{"formula": "SrEu(SO3)2", "sg": "Pm", "xc": "r2SCAN+U, with Eu²⁺ and U = 5 eV", "lowest empty 4f level in r2SCAN+U [eV]": 12.4, "uppermost filled 4f level position calculated with r2SCAN + Hubbard U [eV]": 1.6}
{"formula": "LiEuAlF6 (lithium europium aluminum fluoride)", "sg": "P21/c", "xc": "r2SCAN+U, with Eu²⁺ and U = 5 eV", "lowest empty 4f level in r2SCAN+U [eV]": 15.0, "uppermost filled 4f level position calculated with r2SCAN + Hubbard U [eV]": 4.2}
{"formula": "EuB4O7 (europium(II) tetraborate)", "sg": "P1", "xc": "r2SCAN+U, with Eu²⁺ and U = 5 eV", "lowest empty 4f level in r2SCAN+U [eV]": 12.8, "uppermost filled 4f level position calculated with r2SCAN + Hubbard U [eV]": 2.2}
{"formula": "Li2EuSiO4", "sg": "P3121", "xc": "r2SCAN+U, with Eu²⁺ and U = 5 eV", "lowest empty 4f level in r2SCAN+U [eV]": 13.0, "uppermost filled 4f level position calculated with r2SCAN + Hubbard U [eV]": 2.5}